DFT results

antifluorite K2Te
functional: HSE06 hybrid DFT
calculated E_g (direct): 2.605 eV

cuprite-type Ag2O
functional: RPBE
G_VRH: 0.96 GPa
VRH Young's modulus: 2.86 GPa
elastic stiffness c11: 58.04 GPa
elastic stiffness c12: 56.08 GPa
elastic stiffness c44: 0.95 GPa
Poisson's ratio (Hill): 0.492